DFT results

1. amorphous MgAl$_{2}$O$_{4}$ network, reaction Al-O + HF → Al-F + H-O of one molecule with one Al-O bond, at one 1.76 Å bond picked for a low transition state, with the attacked Al bonded to 4 O, and the leaving O to 2 Al and 1 Mg at angles of 109° and 151° to the bond, at the transition state: r²SCAN+rVV10 (remark: a learned potential made the glass; other bonds change too; the attacked bond doesn't fully break; a higher saddle may lie on the way) r(Al_attacked–O_leaving) 1.88 Å, Al···F separation of the attacked centre and the guest molecule's F 2.43 Å, F–H distance (F from the molecule, H the transferred atom) 1.36 Å, d(O_leaving–H_transferred) 1.06 Å